compound; symmetry; case; functional; remark; result
O at an interstitial site near the interface between the WS2 monolayer and its amorphous HfO2 overlayer; -; 0.1 Å into the monolayer WS2 from interface 1, bonded to 1 S at charge 0, bonded to 1 H + 1 Hf at charge -2, Fermi level at the VBM of monolayer WS2, against O2 molecules; HSE06+D3(BJ); "one site in one model; the defect moves or rebonds away from this site; not checked against measurements"; ΔE_f, charge state -2 1.43 eV
InP; F-43m; C on In's site at the In core of the 90° Shockley partial, Burgers vector 1/6⟨112⟩, line along ⟨110⟩, glide plane (111), core structure: glide set, with the double-period reconstruction, one defect per 16.7 Å of line; r2SCAN meta-GGA; "this method missed its lab check in Si; the core shifts or is rebuilt, so it depends on the defects' spacing; includes the potential of a charged line, which depends on the cell"; "dislocation binding energy (positive = attractive), E_F at 64% of the gap above the VBM, charge +2 at the core and +1 in the bulk 1.48 eV; segregation energy to the dislocation for charge state +1, sign chosen so that positive means attraction 1.45 eV"
bilayer of GaSe-type Ga2SeTe (Se-Ga-Ga-Te from the bottom) on ZrSe2 sliding from AbC AccA to AbC BaaB stacking; -; bottom-up stacking notation, uppercase anions, strained into a commensurate 1×1 cell; DFT-LDA; "not checked against measurements; rough, as the gap is nearly or fully closed; the LDA lacks long-range dispersion"; interlayer binding energy (in AbC AccA stacking) 11.50 meV/Å²
gaseous SiBr(NMe2); -; name: bromo(dimethylamido)silicon; G0W0@ωB97X-D3(BJ)//ωB97X-D3(BJ); not checked against measurements; "ionization energy of occupied level 12, counted from the highest, degenerate levels grouped 21.3 eV; ionization energy of occupied level 13, counted from the highest, degenerate levels grouped 23.5 eV; ionization energy of occupied level 14, counted from the highest, degenerate levels grouped 23.6 eV; ionization energy of occupied level 15, counted from the highest, degenerate levels grouped 28.4 eV"
nickel monoaluminide; Pm-3m, #221; randomly distributed C interstitials, defect-to-lattice-site ratio 2.8:100, DFT site search used to set the initial position; LDA on PBEsol geometries; "the interstitials may not be on their most stable site; many interstitials left their starting site"; change in energy per interstitial if begun instead on the site that a learned potential chose 0.00 eV
the reactant complex of the gas-phase protolysis MoClF3 + HF → MoF4 + HCl; -; triplet; PW6B95-D3(BJ)//ωB97X-D3(BJ); not checked against measurements; relative enthalpy at 298 K (vs. separated reactants) -31.8 kJ mol⁻¹
the first intermediate in the aqueous oxidation of the Ge-Si bond of Ge(OH)F2-SiH3 (a cluster model of SiGe) by HO2⁻; -; "3 further explicit waters, etchant at 1 mol/L, multistep oxidation; at this point: adduct"; ωB97M-V/SMD//B3LYP-D4; -; "Ge-Si WBO (bond to leaving group) 0.90; IAO-derived charge of the germanium center 1.39 e; IAO partial charge of the leaving silicon atom 0.43 e"
a free-standing (010) film of 6 cation layers cut from non-polar orthorhombic (Pbcn) HfO2; -; indexed on a 4.9 × 5.7 × 5.2 Å cell, with 2 H2O taken up on each face per 25 Å² cell; HSE06 on r2SCAN+rVV10 geometries; "the same calculation in r2SCAN+rVV10 missed its lab check; it may have no barrier to the lower form; only metastable"; "surface energy σ (mean of both faces, relative to the crystal and free H2O at 0 K) -0.03 J/m^2; reaction energy per H2O taken up by the bare film (negative if exothermic) -1.151 eV"